{"formula": "monoclinic Zn13Rh", "sg": "C2/m, #12", "case": "r²SCAN geometry, cell setting with c < b < a", "xc": "DFT-PBEsol", "ρλ (constant λ, from direction-averaged σ) [×10⁻¹⁶ Ω m²]": 15.1}
{"formula": "hexagonal close-packed titanium", "case": "geometry optimized at the r²SCAN level", "xc": "DFT-HSE06", "remark": "the lattice has imaginary phonons at 295 K in one or more functionals", "a-axis ρ₀λ figure of merit in the constant-mean-free-path approximation [×10⁻¹⁶ Ω m²]": 14.1, "product of bulk resistivity and electron mean free path for current along c, with constant mean free path [×10⁻¹⁶ Ω m²]": 12.0, "ρλ (constant λ, from direction-averaged σ) [×10⁻¹⁶ Ω m²]": 13.3}
{"formula": "tetragonal Ca5Si3", "sg": "I4/mcm, #140", "case": "geometry optimized at the r²SCAN level", "xc": "DFT-HSE06", "remark": "the structure isn't fully relaxed; its Fermi surface is small, so slight doping could change this greatly", "a-axis ρ₀λ figure of merit in the constant-mean-free-path approximation [×10⁻¹⁶ Ω m²]": 226, "product of bulk resistivity and electron mean free path for current along c, with constant mean free path [×10⁻¹⁶ Ω m²]": 184, "ρλ (constant λ, from direction-averaged σ) [×10⁻¹⁶ Ω m²]": 210}
{"formula": "hexagonal Be5Zr", "sg": "P6/mmm, #191", "case": "geometry optimized at the r²SCAN level", "xc": "DFT-r2SCAN", "a-axis ρ₀λ figure of merit in the constant-mean-free-path approximation [×10⁻¹⁶ Ω m²]": 19.1, "product of bulk resistivity and electron mean free path for current along c, with constant mean free path [×10⁻¹⁶ Ω m²]": 20.3, "ρλ (constant λ, from direction-averaged σ) [×10⁻¹⁶ Ω m²]": 19.5}
{"formula": "cubic Hg4Pt", "sg": "Im-3m, #229", "case": "geometry optimized at the r²SCAN level", "xc": "LAK", "ρλ at constant λ [×10⁻¹⁶ Ω m²]": 32.9}
{"formula": "ZrIr", "sg": "Cmcm", "xc": "DFT-r2SCAN", "remark": "not checked against measurements", "a-axis ρ₀λ figure of merit in the constant-mean-free-path approximation [×10⁻¹⁶ Ω m²]": 9.62, "b-axis ρ₀λ figure of merit in the constant-mean-free-path approximation [×10⁻¹⁶ Ω m²]": 47.2, "product of bulk resistivity and electron mean free path for current along c, with constant mean free path [×10⁻¹⁶ Ω m²]": 20.6, "directionally averaged resistivity–mean free path product, constant-λ approximation [×10⁻¹⁶ Ω m²]": 17.3}
{"formula": "hexagonal Nb3Te4", "sg": "P63/m, #176", "case": "geometry optimized at the r²SCAN level", "xc": "DFT-PBEsol", "remark": "without dispersion, so weakly bound layers or chains may lie too far apart", "a-axis ρ₀λ figure of merit in the constant-mean-free-path approximation [×10⁻¹⁶ Ω m²]": 228, "product of bulk resistivity and electron mean free path for current along c, with constant mean free path [×10⁻¹⁶ Ω m²]": 18.0, "ρλ (constant λ, from direction-averaged σ) [×10⁻¹⁶ Ω m²]": 46.7}
{"formula": "hexagonal tantalum disilicide", "xc": "RPBE", "remark": "not checked against measurements", "a-axis ρ₀λ figure of merit in the constant-mean-free-path approximation [×10⁻¹⁶ Ω m²]": 19.5, "product of bulk resistivity and electron mean free path for current along c, with constant mean free path [×10⁻¹⁶ Ω m²]": 20.5, "directionally averaged resistivity–mean free path product, constant-λ approximation [×10⁻¹⁶ Ω m²]": 19.8}
{"formula": "monoclinic Ni5Sb2", "sg": "C2/m, #12", "case": "crystal structure from r²SCAN, cell edges b, c, a in order of increasing length", "xc": "DFT-PBEsol", "ρλ (constant λ, from direction-averaged σ) [×10⁻¹⁶ Ω m²]": 10.1}
{"formula": "tetragonal Ir4Ba3Ge16", "sg": "I4/mmm, #139", "case": "geometry optimized at the r²SCAN level", "xc": "DFT-PBEsol", "a-axis ρ₀λ figure of merit in the constant-mean-free-path approximation [×10⁻¹⁶ Ω m²]": 21.0, "product of bulk resistivity and electron mean free path for current along c, with constant mean free path [×10⁻¹⁶ Ω m²]": 32.7, "ρλ (constant λ, from direction-averaged σ) [×10⁻¹⁶ Ω m²]": 23.9}
{"formula": "HfNi3", "sg": "P63/mmc", "case": "r2SCAN structure", "xc": "r2SCAN + spin-orbit coupling", "a-axis ρ₀λ figure of merit in the constant-mean-free-path approximation [×10⁻¹⁶ Ω m²]": 54.7, "product of bulk resistivity and electron mean free path for current along c, with constant mean free path [×10⁻¹⁶ Ω m²]": 24.6, "ρλ (constant λ, from direction-averaged σ) [×10⁻¹⁶ Ω m²]": 38.9}
{"formula": "cubic Al2Nb3N", "sg": "P4132, #213", "case": "geometry optimized at the r²SCAN level", "xc": "DFT-PBEsol", "ρλ at constant λ [×10⁻¹⁶ Ω m²]": 34.8}
{"formula": "YPd2Si", "sg": "Pnma", "case": "r2SCAN structure, axes c < b < a", "xc": "r2SCAN + spin-orbit coupling", "a-axis ρ₀λ figure of merit in the constant-mean-free-path approximation [×10⁻¹⁶ Ω m²]": 31.7, "b-axis ρ₀λ figure of merit in the constant-mean-free-path approximation [×10⁻¹⁶ Ω m²]": 21.4, "product of bulk resistivity and electron mean free path for current along c, with constant mean free path [×10⁻¹⁶ Ω m²]": 49.0, "ρλ (constant λ, from direction-averaged σ) [×10⁻¹⁶ Ω m²]": 30.4}
{"formula": "tetragonal RuNb", "sg": "P4/mmm, #123", "case": "geometry optimized at the r²SCAN level", "xc": "DFT-HSE06", "remark": "the lattice has imaginary phonons at 295 K in one or more functionals", "a-axis ρ₀λ figure of merit in the constant-mean-free-path approximation [×10⁻¹⁶ Ω m²]": 6.38, "product of bulk resistivity and electron mean free path for current along c, with constant mean free path [×10⁻¹⁶ Ω m²]": 4.68, "ρλ (constant λ, from direction-averaged σ) [×10⁻¹⁶ Ω m²]": 5.69}
{"formula": "anti-ThCr2Si2-type BiLa2O2", "case": "geometry optimized at the r²SCAN level", "xc": "DFT-HSE06", "a-axis ρ₀λ figure of merit in the constant-mean-free-path approximation [×10⁻¹⁶ Ω m²]": 19.3, "product of bulk resistivity and electron mean free path for current along c, with constant mean free path [×10⁻¹⁶ Ω m²]": 21000, "ρλ (constant λ, from direction-averaged σ) [×10⁻¹⁶ Ω m²]": 29.0}
{"formula": "tetragonal Ru2LaP2", "sg": "I4/mmm, #139", "case": "geometry optimized at the r²SCAN level", "xc": "DFT-HSE06", "a-axis ρ₀λ figure of merit in the constant-mean-free-path approximation [×10⁻¹⁶ Ω m²]": 18.5, "product of bulk resistivity and electron mean free path for current along c, with constant mean free path [×10⁻¹⁶ Ω m²]": 9.57, "ρλ (constant λ, from direction-averaged σ) [×10⁻¹⁶ Ω m²]": 14.1}
{"formula": "Au3In2", "sg": "P-3m1", "case": "r2SCAN structure", "xc": "DFT-PBEsol", "remark": "the lattice has imaginary phonons at 295 K in one or more functionals", "a-axis ρ₀λ figure of merit in the constant-mean-free-path approximation [×10⁻¹⁶ Ω m²]": 11.7, "product of bulk resistivity and electron mean free path for current along c, with constant mean free path [×10⁻¹⁶ Ω m²]": 14.1, "ρλ (constant λ, from direction-averaged σ) [×10⁻¹⁶ Ω m²]": 12.4}
{"formula": "Cr3Si-type Nb3Sb", "case": "geometry optimized at the r²SCAN level", "xc": "DFT-r2SCAN", "ρλ at constant λ [×10⁻¹⁶ Ω m²]": 31.5}
{"formula": "trigonal In3Pt2", "sg": "P-3m1, #164", "case": "geometry optimized at the r²SCAN level", "xc": "r2SCAN + spin-orbit coupling", "a-axis ρ₀λ figure of merit in the constant-mean-free-path approximation [×10⁻¹⁶ Ω m²]": 16.1, "product of bulk resistivity and electron mean free path for current along c, with constant mean free path [×10⁻¹⁶ Ω m²]": 31.9, "ρλ (constant λ, from direction-averaged σ) [×10⁻¹⁶ Ω m²]": 19.3}
{"formula": "Cu3Au-type Rh3Hf", "xc": "RPBE", "remark": "not checked against measurements", "ρλ at constant λ [×10⁻¹⁶ Ω m²]": 7.44}
{"formula": "hexagonal Hg2Ca", "sg": "P6/mmm, #191", "case": "geometry optimized at the r²SCAN level", "xc": "DFT-HSE06", "a-axis ρ₀λ figure of merit in the constant-mean-free-path approximation [×10⁻¹⁶ Ω m²]": 16.4, "product of bulk resistivity and electron mean free path for current along c, with constant mean free path [×10⁻¹⁶ Ω m²]": 13.4, "ρλ (constant λ, from direction-averaged σ) [×10⁻¹⁶ Ω m²]": 15.3}
{"formula": "tetragonal IrSrGe3", "sg": "I4mm, #107", "case": "geometry optimized at the r²SCAN level", "xc": "r2SCAN + spin-orbit coupling", "a-axis ρ₀λ figure of merit in the constant-mean-free-path approximation [×10⁻¹⁶ Ω m²]": 24.9, "product of bulk resistivity and electron mean free path for current along c, with constant mean free path [×10⁻¹⁶ Ω m²]": 14.4, "ρλ (constant λ, from direction-averaged σ) [×10⁻¹⁶ Ω m²]": 20.0}
{"formula": "tetragonal Ni3Ta", "case": "geometry optimized at the r²SCAN level", "xc": "DFT-r2SCAN", "a-axis ρ₀λ figure of merit in the constant-mean-free-path approximation [×10⁻¹⁶ Ω m²]": 12.8, "product of bulk resistivity and electron mean free path for current along c, with constant mean free path [×10⁻¹⁶ Ω m²]": 14.8, "ρλ (constant λ, from direction-averaged σ) [×10⁻¹⁶ Ω m²]": 13.4}
{"formula": "YNiAl2", "sg": "Cmcm", "case": "r2SCAN structure, axes a < c < b", "xc": "DFT-HSE06", "a-axis ρ₀λ figure of merit in the constant-mean-free-path approximation [×10⁻¹⁶ Ω m²]": 12.1, "b-axis ρ₀λ figure of merit in the constant-mean-free-path approximation [×10⁻¹⁶ Ω m²]": 19.5, "product of bulk resistivity and electron mean free path for current along c, with constant mean free path [×10⁻¹⁶ Ω m²]": 26.8, "ρλ (constant λ, from direction-averaged σ) [×10⁻¹⁶ Ω m²]": 17.5}
{"formula": "D022 Pd3Nb", "sg": "I4/mmm, #139", "xc": "DFT-PBEsol", "remark": "not checked against measurements", "a-axis ρ₀λ figure of merit in the constant-mean-free-path approximation [×10⁻¹⁶ Ω m²]": 11.6, "product of bulk resistivity and electron mean free path for current along c, with constant mean free path [×10⁻¹⁶ Ω m²]": 18.3, "directionally averaged resistivity–mean free path product, constant-λ approximation [×10⁻¹⁶ Ω m²]": 13.2}
{"formula": "tetragonal Ta5Sb4", "sg": "I4/m, #87", "case": "geometry optimized at the r²SCAN level", "xc": "r2SCAN + spin-orbit coupling", "a-axis ρ₀λ figure of merit in the constant-mean-free-path approximation [×10⁻¹⁶ Ω m²]": 35.8, "product of bulk resistivity and electron mean free path for current along c, with constant mean free path [×10⁻¹⁶ Ω m²]": 24.0, "ρλ (constant λ, from direction-averaged σ) [×10⁻¹⁶ Ω m²]": 30.8}
{"formula": "cubic Laves phase LuAl2", "case": "geometry optimized at the r²SCAN level", "xc": "DFT-HSE06", "ρλ at constant λ [×10⁻¹⁶ Ω m²]": 14.4}
{"formula": "C14 Be2W", "case": "geometry optimized at the r²SCAN level", "xc": "LAK", "a-axis ρ₀λ figure of merit in the constant-mean-free-path approximation [×10⁻¹⁶ Ω m²]": 24.3, "product of bulk resistivity and electron mean free path for current along c, with constant mean free path [×10⁻¹⁶ Ω m²]": 14.4, "ρλ (constant λ, from direction-averaged σ) [×10⁻¹⁶ Ω m²]": 19.8}
{"formula": "rhombohedral Be17Zr2", "sg": "R-3m, #166", "case": "geometry optimized at the r²SCAN level", "xc": "LAK", "a-axis ρ₀λ figure of merit in the constant-mean-free-path approximation [×10⁻¹⁶ Ω m²]": 18.6, "product of bulk resistivity and electron mean free path for current along c, with constant mean free path [×10⁻¹⁶ Ω m²]": 17.9, "ρλ (constant λ, from direction-averaged σ) [×10⁻¹⁶ Ω m²]": 18.3}
{"formula": "Heusler InPd2Y", "case": "geometry optimized at the r²SCAN level", "xc": "r2SCAN + spin-orbit coupling", "remark": "the lattice has imaginary phonons at 295 K in one or more functionals", "ρλ at constant λ [×10⁻¹⁶ Ω m²]": 10.6}
{"formula": "NbNiP", "sg": "Pnma", "case": "r2SCAN structure, axes b < a < c", "xc": "r2SCAN + spin-orbit coupling", "a-axis ρ₀λ figure of merit in the constant-mean-free-path approximation [×10⁻¹⁶ Ω m²]": 43.0, "b-axis ρ₀λ figure of merit in the constant-mean-free-path approximation [×10⁻¹⁶ Ω m²]": 44.9, "product of bulk resistivity and electron mean free path for current along c, with constant mean free path [×10⁻¹⁶ Ω m²]": 38.3, "ρλ (constant λ, from direction-averaged σ) [×10⁻¹⁶ Ω m²]": 41.9}
{"formula": "Li2PdIn", "sg": "F-43m", "case": "r2SCAN structure", "xc": "r2SCAN + spin-orbit coupling", "ρλ at constant λ [×10⁻¹⁶ Ω m²]": 9.08}